Within r2SCAN ΔSCF on r2SCAN+rVV10 geometries, a surface Ti atom (bonded to H and 8 Si; level with the adsorbate-free surface's top heavy atom) beside reacted GeH4 (split into GeH3 (on Si and Ti) and H (on Si and Ti)) on clean C54 TiSi2(001) surface (coverage 0.64 per nm²) (remark: its lab check passed, but had no case like this; the thin slab distorts; the surface is metastable, as it has a lower form; other products may be lower) is found to have a Ti 2p3/2 binding energy shift relative to the substrate peak of 0.53 eV, an initial-state contribution to the Ti 2p3/2 core-level shift relative to the substrate peak of 0.86 eV and a final-state term of ΔE_B(Ti 2p3/2) relative to the substrate peak of -0.33 eV.
Within PBEsol ΔSCF on r2SCAN+rVV10 geometries, a surface Ti atom (bonded to 5 N, and to O of the adsorbate; 0.1 Å below the adsorbate-free surface's top heavy atom) beside intact adsorbed acetic acid on bare TiN(100) (coverage 0.86 per nm²) (remark: its lab check passed, but had no case like this) is found to have a Ti 2p3/2 binding energy shift relative to the substrate peak of 0.16 eV.